Computed values

CrB-type ZrNi was studied in DFT-r2SCAN, where its DOS within ~0.2 eV of E_F equals 0.596 states/eV per atom and its mean Fermi velocity ⟨v_F⟩ equals 3.406 10⁵ m/s.
Within PBE+D3(BJ), a free-standing 2D crystal of ordered W0.5Mo0.5O2 (Cm) (1L) is found to have a calculated energy band gap of 1.16 eV.
Within DFT-PBEsol, orthorhombic cadmium stannate is found to have a calculated smallest valence-to-conduction band gap at the same k-point of 0.454 eV.
Zr substituting for Hf (site 1 of 6) in Hf6CN3 (Pm) (8.33% Zr) was studied in RPBE, where its DOS within ~0.4 eV of E_F equals 0.443 states/eV per atom.